DFT results

r2SCAN+rVV10 with HSE06 band edges predicts that the Na2O(111)/Ca4P2O(101) interface has a barrier height for holes going from Na2O to Ca4P2O of -2.50 eV and a barrier height for electrons going from Ca4P2O to Na2O of -0.947 eV.

r2SCAN+rVV10 with HSE06 band edges predicts that Pbam PbZrO3(001) on I4/mmm SnF4(001) has a barrier height for holes going from PbZrO3 to SnF4 of 4.80 eV and a barrier height for electrons going from SnF4 to PbZrO3 of 2.79 eV.

r2SCAN+rVV10 with HSE06 band edges gives the KZnF3(100)/cubic CdS(100) interface, coincidence cell 2 a barrier height for holes going from KZnF3 to CdS of -2.53 eV and a barrier height for electrons going from CdS to KZnF3 of 1.74 eV.

r2SCAN+rVV10 with HSE06 band edges predicts that the LiF(100)/Bi2TeO6(110) interface, coincidence cell 2 has a barrier height for holes going from LiF to Bi2TeO6 of -2.24 eV and a barrier height for electrons going from Bi2TeO6 to LiF of 6.65 eV.

r2SCAN+rVV10 with HSE06 band edges gives the trigonal GeO2(10-10)/SrZnO2(001) interface a barrier height for holes going from GeO2 to SrZnO2 of -1.57 eV and a barrier height for electrons going from SrZnO2 to GeO2 of 0.00256 eV.

r2SCAN+rVV10 with HSE06 band edges gives Fm-3m NaCl(110) on Cmcm La3TaO7(001), fit 2 a barrier height for holes going from NaCl to La3TaO7 of -0.267 eV and a barrier height for electrons going from La3TaO7 to NaCl of 1.49 eV.

r2SCAN+rVV10 with HSE06 band edges gives P42/mnm TiO2(100) on Pnma BaSi2O5(100) a barrier height for holes going from TiO2 to BaSi2O5 of -1.76 eV and a barrier height for electrons going from BaSi2O5 to TiO2 of -5.07 eV.

r2SCAN+rVV10 with HSE06 band edges predicts that the CaF2(111)/HgF2(111) interface has a barrier height for holes going from CaF2 to HgF2 of -0.990 eV and a barrier height for electrons going from HgF2 to CaF2 of 6.02 eV.

r2SCAN+rVV10 with HSE06 band edges gives P63mc CdS(10-10) on R-3m Tl2O(0001) a barrier height for holes going from CdS to Tl2O of -0.767 eV and a barrier height for electrons going from Tl2O to CdS of 0.461 eV.

r2SCAN+rVV10 with HSE06 band edges predicts that the BeO(10-10)/AlN(10-10) interface has a barrier height for holes going from BeO to AlN of -1.86 eV and a barrier height for electrons going from AlN to BeO of 2.09 eV.

r2SCAN+rVV10 with HSE06 band edges gives the Cs2O(10-14)/Rb2CaH4(001) interface a barrier height for holes going from Cs2O to Rb2CaH4 of 1.57 eV and a barrier height for electrons going from Rb2CaH4 to Cs2O of -0.593 eV.

r2SCAN+rVV10 with HSE06 band edges gives the LaOF(001)/Bi2O2Se(103) interface, coincidence cell 2 a barrier height for holes going from LaOF to Bi2O2Se of -1.52 eV and a barrier height for electrons going from Bi2O2Se to LaOF of 3.93 eV.

r2SCAN+rVV10 with HSE06 band edges predicts that R3m BaTiO3(11-20) on P213 OsSi(110) has a barrier height for holes going from BaTiO3 to OsSi of -3.56 eV and a barrier height for electrons going from OsSi to BaTiO3 of -0.691 eV.

r2SCAN+rVV10 with HSE06 band edges predicts that the trigonal La2O3(0001)/YOF(0001) interface has a barrier height for holes going from La2O3 to YOF of -0.312 eV and a barrier height for electrons going from YOF to La2O3 of -1.70 eV.

r2SCAN+rVV10 with HSE06 band edges predicts that R3m KBrO3(11-20) on Immm K2PtS2(011) has a barrier height for holes going from KBrO3 to K2PtS2 of -3.84 eV and a barrier height for electrons going from K2PtS2 to KBrO3 of -1.46 eV.

r2SCAN+rVV10 with HSE06 band edges gives the CaF2(111)/TbPO4(100) interface (remark: 4f levels left out) a barrier height for holes going from CaF2 to TbPO4 of -1.21 eV and a barrier height for electrons going from TbPO4 to CaF2 of 0.371 eV.

r2SCAN+rVV10 with HSE06 band edges gives the CaF2(110)/SrBi2Ta2O9(100) interface a barrier height for holes going from CaF2 to SrBi2Ta2O9 of -2.53 eV and a barrier height for electrons going from SrBi2Ta2O9 to CaF2 of 3.23 eV.

r2SCAN+rVV10 with HSE06 band edges gives the SrTiO3(110)/ilmenite-type CaSnO3(10-14) interface a barrier height for holes going from SrTiO3 to CaSnO3 of 0.490 eV and a barrier height for electrons going from CaSnO3 to SrTiO3 of -0.978 eV.

r2SCAN+rVV10 with HSE06 band edges gives the Li2Se(111)/Li2S(111) interface a barrier height for holes going from Li2Se to Li2S of 0.757 eV and a barrier height for electrons going from Li2S to Li2Se of 0.109 eV.

r2SCAN+rVV10 with HSE06 band edges gives the TiO2(110) [P42/mnm]/tetragonal HfO2(100) interface a barrier height for holes going from TiO2 to HfO2 of 0.517 eV and a barrier height for electrons going from HfO2 to TiO2 of -2.41 eV.

r2SCAN+rVV10 with HSE06 band edges gives Pm-3m KMgF3(100) on Fm-3m BaO(100) a barrier height for holes going from KMgF3 to BaO of -3.96 eV and a barrier height for electrons going from BaO to KMgF3 of 2.61 eV.

r2SCAN+rVV10 with HSE06 band edges predicts that the LiCl(100)/ScNiSb(110) interface has a barrier height for holes going from LiCl to ScNiSb of -5.10 eV and a barrier height for electrons going from ScNiSb to LiCl of 2.43 eV.

r2SCAN+rVV10 with HSE06 band edges predicts that the CeO2(111)/YOF(0001) interface has a barrier height for holes going from CeO2 to YOF of -0.365 eV and a barrier height for electrons going from YOF to CeO2 of -3.55 eV.

r2SCAN+rVV10 with HSE06 band edges gives the YN(100)/Zr3GeO8(001) interface a barrier height for holes going from YN to Zr3GeO8 of 2.43 eV and a barrier height for electrons going from Zr3GeO8 to YN of -2.22 eV.

r2SCAN+rVV10 with HSE06 band edges gives Fm-3m K2SiF6(110) on I4mm BaSrTi2O6(100) [perovskite (110)] a barrier height for holes going from K2SiF6 to BaSrTi2O6 of -3.26 eV and a barrier height for electrons going from BaSrTi2O6 to K2SiF6 of 3.63 eV.

r2SCAN+rVV10 with HSE06 band edges gives Fm-3m CaS(100) on R-3m NaN3(01-12) a barrier height for holes going from CaS to NaN3 of 1.15 eV and a barrier height for electrons going from NaN3 to CaS of -0.690 eV.

r2SCAN+rVV10 with HSE06 band edges predicts that the Na2S(110)/cubic GaN(110) interface has a barrier height for holes going from Na2S to GaN of -0.696 eV and a barrier height for electrons going from GaN to Na2S of -0.114 eV.

r2SCAN+rVV10 with HSE06 band edges predicts that the CaS(100)/Ca2Si(001) interface has a barrier height for holes going from CaS to Ca2Si of -2.91 eV and a barrier height for electrons going from Ca2Si to CaS of -0.189 eV.

r2SCAN+rVV10 with HSE06 band edges gives Fm-3m PbF2(111) on P-3m1 SnS2(0001) a barrier height for holes going from PbF2 to SnS2 of 0.192 eV and a barrier height for electrons going from SnS2 to PbF2 of 3.34 eV.

r2SCAN+rVV10 with HSE06 band edges gives the Pr2O2Se(01-11)/CdTe(110) interface (remark: 4f levels left out) a barrier height for holes going from Pr2O2Se to CdTe of -0.597 eV and a barrier height for electrons going from CdTe to Pr2O2Se of 1.11 eV.

r2SCAN+rVV10 with HSE06 band edges gives the InTaO4(110)/cubic CdS(110) interface a barrier height for holes going from InTaO4 to CdS of -1.77 eV and a barrier height for electrons going from CdS to InTaO4 of 1.48 eV.

r2SCAN+rVV10 with HSE06 band edges predicts that the Li2CN2(101)/InSe(0001) [P63/mmc] interface has a barrier height for holes going from Li2CN2 to InSe of 0.406 eV and a barrier height for electrons going from InSe to Li2CN2 of 4.20 eV.